According to PET-OMat-S (machine-learned potential), Li6CoSb2 (space group P-62m) has a formation enthalpy of -0.2 eV atom⁻¹.
According to PET-OMat-S+D3(BJ) (machine-learned potential), ScAlN2 (space group C2/m) has a formation enthalpy of -1.7 eV atom⁻¹.
According to PET-OMat-S (machine-learned potential), tetragonal Li1 P1 Se2 (space group P4/mmm) has a formation enthalpy of -0.3 eV atom⁻¹.
At the rSCAN level, fluorite SiO2 shows a formation enthalpy of -1.7 eV atom⁻¹. Measurements on SiO2 (low quartz (α-quartz), P3121) find a formation enthalpy of -910.9 kJ/mol, or -3.147 eV/atom (298 K).
At the PBE+D3 level, tetragonal Cd2 Cu1 O4 Sn1 (space group P4mm) shows a formation enthalpy of -0.8 eV atom⁻¹.
At the PBE level, monoclinic Pb3 Pt2 S4 Se1 (space group Cm) shows a formation enthalpy of -0.3 eV atom⁻¹.
At the PBE level, rhombohedral Au1 Cu3 O1 S1 (space group R3m) shows a formation enthalpy of -0.2 eV atom⁻¹.
At the PBE level, tetragonal Cl6 Cu1 Fe1 K2 (space group P4/mmm) shows a formation enthalpy of -1.2 eV atom⁻¹.